Calculated properties

Compound  Space group  Case  Method  Result
CrGaSe3  P-1  Ge substituting for Ga, 1 in 6  rVV10  M_tot per cell 17 Bohr magnetons; max. atomic spin moment m_s 2.921 Bohr magnetons
Rh2PtIn  I4/mmm  neutral In vacancy, 32-atom cell  r2SCAN+SOC  average DOS within approximately ±0.4 eV of the Fermi level 1.046 states/eV per atom
Li₂CdSb (lithium cadmium antimonide)  Fm3̄m, #225  (110)-oriented surface, film thickness 9.5 Å  r²SCAN  average DOS within approximately ±0.2 eV of the Fermi level 0.346 states/eV per atom
ordered LiBr₀.₅I₀.₅  I4̄2d, #122  (110)-oriented surface, film thickness 6.4 Å  GGA-PBEsol  E_vac − E_VBM 6.6 eV